orthorhombic HfO₂ (hafnium(IV) oxide) (Pbcn), +0.75% uniaxial strain along [001] | DFT (r2SCAN) (remark: doubtful: two programs disagree under PBEsol) | reciprocal of the direction-averaged inverse hole effective mass 1.764 m_e